Calculated properties

Task: estimate the PBE0 result for La3Ga5O12 [Ia-3d].
Answer: band gap by PBE0 5.49 eV

Q: What does PBE0 give for Pb3SbF9 [P4/nmm]?
A: The band gap by PBE0 is 6.28 eV.